Crystal & System & Theory & Remark & Net s spin on the atom (in its PAW sphere) [electrons] & Net p spin on the atom (in its PAW sphere) [electrons] & Net d spin on the atom (in its PAW sphere) [electrons] \\
\hline
amorphous InGaZnO$_4$ quenched at 3 K/ps & Zn atom (neighbours O at 1.91, 1.94, 1.95 and 2.12 Å; H at 1.82 Å; nearest metal In at 3.22 Å; 1.82 Å from the defect) at interstitial H (charge 0; as H on metal; nearest metals Zn at 1.8 Å, Ga at 2.7 Å, Zn at 2.8 Å, Ga at 3.1 Å and Ga at 3.2 Å) & r2SCAN & a learned potential made the glass; this form is never the stable one in HSE06 & -0.013 & 0.008 & 0.072 \\